Calculated properties

diamond cubic silicon (#227), Cr_i defect, charge +1, spin 5/2, about Td symmetry, nucleus: Si with 4 Si at 2.35 to 2.36 Å, 5.95 Å from the atom with the most spin, mean of 12 alike by r2SCAN on HSE06 geometries (remark: the isotropic part lacks core polarization) => Si-29 contact hyperfine constant -1.63 MHz, A_dip(²⁹Si) (A∥ = A_iso + 2A_dip) -0.18 MHz
interstitial H near the interfaces of Hf0.5Zr0.5O2 on an interfacial SiO2 layer on Si(001), 2.8 Å into the amorphous SiO2 from interface 3, the second interface of SiO2 with Hf0.5Zr0.5O2, bonded to 1 O at charge +1, bonded to 1 Hf at charge -1, Fermi level at the VBM of Si, against H2 molecules by HSE (remark: one site in one model; not checked against measurements) => defect formation energy in charge state +1 -0.12 eV, defect formation energy in charge state -1 1.34 eV
bare Co(0001) versus amorphous SiO2 with 4.1 OH per nm², initial uptake of (cyclopentadienyl)tris(dimethylamido)hafnium with no inhibitor, precursor at 10 Pa by transition-state theory on rev-vdW-DF2//r2SCAN+rVV10 (no better than guessing on published processes) (remark: this method missed its lab check on sticking probabilities; first steps on ideal surfaces, not a film's selectivity; one patch of a glass that a learned potential made; the slab has a lower form; this approach missed its lab check on selectivity; uptake on Co(0001) may be too high) => orders of magnitude by which uptake on Co(0001) is faster than on SiO2 at 150 °C 0.0, orders of magnitude by which uptake on Co(0001) is faster than on SiO2 at 250 °C 0.0, orders of magnitude by which uptake on Co(0001) is faster than on SiO2 at 350 °C 0.0
unsupported (001) nanosheet comprising 6 cationic layers of orthorhombic Pca21-HfO2, c-axis polarization, 1×2 cell (52 Å²) containing 1 O vacancy and 2 La in place of Hf, the dopants in the outermost cation plane on the P+ side, with 2 OH⁻ adsorbed on P+ and 2 H⁺ on P− by r2SCAN+rVV10 (remark: this method missed its lab check; the doped film is only metastable with the dopants in the middle) => energy change on moving La from the middle of the film to the given site (negative if favorable) -1.039 eV per La
face-centered cubic silver, Zr_Ag defect by RPBE (remark: the same calculation in PBEsol missed its lab check) => Ω_rel 3.3 Å3, slope of the defect formation energy versus biaxial strain in the (111) plane (tensile positive) -18 meV/%, strain derivative of the defect formation energy under uniaxial tension along [100] -2 meV/%
gas-phase dissociative ionization e⁻ + SiHMe(OEt)2 → SiHMe(OEt) + OEt⁺ (rearranged) + 2 e⁻ by ωB97M-V//ωB97X-D3(BJ) (remark: not checked against measurements) => 0 K thermochemical limit for the reaction 11.38 eV
otherwise clean Si(001)-2×1 with rebonded SB steps, reaction CH3* + H* → CH4(g) (recombinative desorption) at two neighbouring rebonded atoms at a step's foot (Si-CH3 and Ge-H), 4.73 nm² cell by transition-state theory on HSE06-D3(BJ)//r2SCAN+rVV10 (remark: r2SCAN+rVV10 missed its lab check on barriers; its electronic state is in doubt; the steps were kept buckled, though a level form with spins is lower in some methods) => log10(k/s⁻¹) at 400 °C -5.9, log10(k/s⁻¹) at 600 °C -1.5, log10(k/s⁻¹) at 800 °C 1.3, log10(k/s⁻¹) at 1000 °C 3.2
Au_6 on α-cristobalite SiO2(101) with 4.9 F/nm², most stable configuration found, no reaction with the surface by HSE06+D3(BJ)//r2SCAN+rVV10 (remark: the same calculation in r2SCAN+rVV10 missed its lab check; the flat form isn't level) => average adatom–adatom binding energy per atom of the cluster, isolated-adatom reference (positive = attractive) 1.77 eV, average energy per atom needed to remove all atoms of the cluster from the surface to vacuum as free atoms 2.02 eV, fragmentation energy into adsorbed clusters of 4 and 2 atoms 2.84 eV
(001) surface of m-phase (P21/c) Hf0.5Zr0.5O2, bare, lowest termination found by r2SCAN+rVV10 (remark: not checked against measurements) => surface energy 1.85 J/m²
gas-phase dissociation AsHMe2⁺ → AsHMe + CH3⁺ by ωB97M-V//ωB97X-D3(BJ) (remark: not checked against measurements) => fragmentation energy at 0 K 4.05 eV
one Ta atom on an ideal, vacancy-free GaS ML membrane (freestanding) by rev-vdW-DF2 on r2SCAN+rVV10 geometries (remark: not checked against measurements; a lower state that displaces an atom of the sheet isn't counted) => penetration barrier through the sheet from the most stable site 1.29 eV
β-Si3N4 (0001) with surface densities of 6.0 nm⁻² for NH2 and 6.0 nm⁻² for NH, Br atom (bonded to Hf; accepting 2 H bonds from N; one of 4 alike) of intact adsorbed HfBr4, coverage = 0.67/nm2 by r2SCAN ΔSCF on r2SCAN+rVV10 geometries (remark: not checked against measurements) => Br 3d5/2 binding energy shift relative to Br bonded to Hf in gas-phase HfBr4 -3.10 eV, initial-state component of the Br 3d5/2 binding energy shift with respect to Br bound to Hf in gaseous HfBr4 -2.09 eV, screening term in ΔE_B(Br 3d5/2) relative to Hf-bound Br in HfBr4(g) -1.01 eV
bare Ru(0001) versus amorphous HfO2 with 6.7 OH per nm², initial uptake of (cyclopentadienyl)tris(dimethylamido)hafnium after the inhibitor iodoethane (100 Pa; a layer with a one-molecule gap in each cell wherever it stays), precursor at 10 Pa by transition-state theory on optB88-vdW//r2SCAN+rVV10 (no better than guessing on published processes) (remark: r2SCAN+rVV10 missed its lab check on sticking probabilities; first steps on ideal surfaces, not a film's selectivity; one patch of a glass that a learned potential made; this approach missed its lab check on selectivity; uptake on Ru(0001) may be too high) => orders of magnitude by which uptake on Ru(0001) is faster than on HfO2 at 150 °C 0.0, orders of magnitude by which uptake on Ru(0001) is faster than on HfO2 at 250 °C -0.8
amorphous multicomponent oxide with In, Ga and Zn cations in a mole ratio of 1:1:2, In atom (bonded to 5 O; 3.06 Å from the defect) at interstitial H (charge +1; as a hydroxyl; nearest metals Ga at 2.3 Å, Zn at 2.4 Å, Zn at 2.5 Å, Zn at 2.6 Å and In at 3.1 Å) by r²SCAN (remark: not checked against measurements; a learned potential made the glass; without the cell's charged background, about 0.2 eV higher per unit of positive charge; with the core hole its sign may differ) => initial-state In 1s core-level binding energy shift relative to the In average in the defect-free film 0.21 eV, initial-state ΔBE(In 1s) vs. the same atom without the defect 0.09 eV
Ti–Pd pair (neutral atoms, isolated), lowest-energy state found, with respect to the isolated atoms by scalar-relativistic PBE0 (remark: not checked against measurements) => interatomic potential energy U(r) at r = 1.2 Å 41.59 eV, interatomic potential energy U(r) at r = 1.3 Å 24.55 eV, interatomic potential energy U(r) at r = 1.4 Å 13.85 eV, interatomic potential energy U(r) at r = 1.5 Å 7.289 eV, interatomic potential energy U(r) at r = 1.6 Å 3.312 eV, interatomic potential energy U(r) at r = 1.8 Å -0.468 eV
a-Al2O3 with a surface OH coverage of 7.2 per nm², reaction [C6H5N]H* + AlMe2(OiPr) → [C6H5N]AlMe(OiPr)* + CH4 (AlMe2(OiPr) = isopropoxodimethylaluminium) at a full inhibitor layer of aniline (bound by aniline + OH* → C6H6N* + H2O; 4.5 per nm²), less one molecule per cell,, 10 Pa gas pressure, 1.11 nm² cell by transition-state theory on ωB97M-V//r2SCAN+rVV10 (remark: not checked against measurements; one patch of a glass that a learned potential made; the slab has a lower form; with estimated vibrations) => lg(k/s⁻¹) for the reaction starting from the adsorbed state, 250 °C 1.7
Ge(100)-(2×1), with one OH and one H on each dimer, and every OH on the same side of the row, band of the torsion of OH bonded to Ge (the lower in wavenumber of 2 such; one mode per cell) at the reacting site after the step O-H* + SiMe3(NMe2) → O-SiMe3* + HNMe2, 1.3 nm² cell by GGA-PBEsol (remark: not checked against measurements; the product may have lower forms) => out-of-plane IR intensity per cell 1.6 km/mol
freestanding (111)-oriented nonpolar Pbcn ZrO2 thin film with a thickness of 5 cation layers, hkl in the 5.0 × 5.6 × 5.2 Å cell setting, 2 H2O/48 Å² adsorbed on each face by r2SCAN+rVV10 (remark: not checked against measurements; the Pbcn crystal isn't quite a minimum; it may have no barrier to the lower form; only metastable) => effective coordination number in cation layer 1 from the surface, averaged over both faces 5.5, effective coordination number in cation layer 2 from the surface, averaged over both faces 5.8, effective coordination number in cation layer 3 from the surface, averaged over both faces 5.8
m-hafnium oxide, Si_Hf defect, charge +1, spin 1/2, about C1 symmetry, nucleus: Si with 5 O at 1.71 to 1.88 Å, part of the defect, 2.76 Å from the atom with the most spin by PBEsol on HSE06 geometries (remark: the isotropic part lacks core polarization) => Si-29 contact hyperfine constant 14.1 MHz, A_dip(²⁹Si) (A∥ = A_iso + 2A_dip) -0.47 MHz
hydrogenated amorphous silicon carbide (SiC:H) with 42% H (modelled as Si40C44H60), reaction Si-CH3 + HCl → Si-Cl + CH4 of one molecule with one Si-CH3 bond, at one 1.89 Å bond picked as typical, with the attacked Si bonded to 4 C, and the leaving C to 3 H and 1 Si at angles of 111°, 111° and 112° to the bond by r2SCAN+rVV10 (remark: barely checked against measurements; the glass is a bond-switching model; probably about 0.2 eV too low, to judge by coupled cluster on molecules) => transition state energy E_TS (referenced to the free gas and pristine glass) 1.42 eV, transition-state energy above the molecule's lowest state beside the bond 0.72 eV
amorphous InGaZnO4 with 6.9 OH per nm², band of the Ga-O stretch of OH bonded to Ga (the higher in wavenumber of 2 such; one mode per cell), 1.2 nm² cell by GGA-PBEsol (remark: not checked against measurements; one small patch, and a learned potential made the glass; rough, from few k-points) => integrated IR absorption intensity per cell, summed over both in-plane polarisations 100 km/mol
gas-phase dissociative electron attachment e⁻ + HfF(NMe2) → HfF + NMe2⁻ by CCSD(T)//ωB97X-D3(BJ) (remark: not checked against measurements) => 0 K thermochemical limit for the reaction 3.48 eV
gaseous SiH3N(CH3)2 by PBE0-D3(BJ) => molecular dipole moment 0.99 D, HOMO energy -6.41 eV, calculated ε_LUMO − ε_HOMO 6.18 eV, ZPVE 281.1 kJ mol⁻¹, standard-state entropy at 298 K 327 J/(mol K)
gallium zinc oxide (amorphous, 1 Ga per 1 Zn), O atom (bonded to 1 Ga and 2 Zn; 2.53 Å from the defect) at an O vacancy holding two H (charge 0; as two H on metals; the missing O was bonded to 2 Ga and 1 Zn; nearest metals Ga at 1.8 Å, Zn at 1.9 Å, Ga at 2.2 Å, Zn at 3.2 Å and Ga at 3.2 Å) by r²SCAN (remark: not checked against measurements; a learned potential made the glass; with the core hole its sign may differ) => initial-state O 1s core-level binding energy shift relative to the O average in the defect-free film -0.45 eV, initial-state ΔBE(O 1s) vs. the same atom without the defect -0.17 eV
Mo(PhEt)2 adsorbed on Mo(110) precovered with 9.1 O per nm², 1.75 nm² cell, PhEt: ethylbenzene by rev-vdW-DF2 (remark: includes a transfer of charge that depends on the cell, and is probably overstated) => longest carbon-carbon bond length in the adsorbate 1.53 angstrom, longest Mo-C bond length in the adsorbate 2.31 angstrom
the gas-phase dissociative electron attachment e⁻ + AlI → Al + I⁻ by B2GP-PLYP-D3(BJ)//ωB97X-D3(BJ) (remark: not checked against measurements) => 0 K thermochemical limit for the reaction 0.79 eV
bare RuAl(110) surface, F atom (bonded to C; one of 6 alike) of intact adsorbed hexafluoroacetylacetone (enol), coverage = 1.00/nm2 by r2SCAN+rVV10 => bond distance R(F–C) 1.34 angstrom, Δz above the uppermost heavy atom of the adsorbate-free surface 3.0 angstrom
breakup of the free negative ion MoHF2⁻ into MoHF⁻ and F fragments by ωB97M-V//ωB97X-D3(BJ) (remark: not checked against measurements) => fragmentation energy at 0 K 5.48 eV
gas-phase dissociative electron attachment e⁻ + Ta(NEt)H3 → TaH3⁻ + NEt by B2GP-PLYP-D3(BJ)//ωB97X-D3(BJ) (remark: not checked against measurements) => 0 K thermochemical limit for the reaction 6.12 eV
amorphous multicomponent oxide with In, Ga and Zn cations in a mole ratio of 10:1:1, In atom (bonded to 6 O at 2.05 to 2.43 Å), melt-quench model no. 4, without defects by r2SCAN with semicore states (remark: such values missed their lab check, which had only other elements; a learned potential made the glass) => ¹¹⁵In quadrupole coupling C_Q (eQV_zz/h) -353 MHz
bcc Mo(110) metal-to-metal contact with an interfacial layer of melt-quenched TiN, ca. 5 Å thick, mean over 3 small models, layers listed bottom up, close-packed rows aligned by r²SCAN (remark: this method missed its lab check; a learned potential made the glass; the film has reacted with the leads) => rigid W_sep at the weakest rigid cut 4.97 J/m^2, W_sep (relaxed) at the weakest rigid cut 3.62 J/m^2
SnO2 (P42/mnm) with Mo on 4.17% of the Sn sites (1.1×10²¹ cm⁻³), periodic array of neutral dopants, at the undoped r2SCAN lattice, no spin-orbit coupling by LAK on r2SCAN geometries (remark: not checked against measurements) => calculated mean energy of the second-lowest majority-spin Mo d level in the gap (above the valence band edge) 2.16 eV, calculated bottom of the second-lowest majority-spin Mo d level in the gap (above the valence band edge) 2.14 eV, calculated top of the second-lowest majority-spin Mo d level in the gap (above the valence band edge) 2.19 eV, filling of the second-lowest majority-spin Mo d level in the gap 100 %, share on Mo of the second-lowest majority-spin Mo d level in the gap 72 %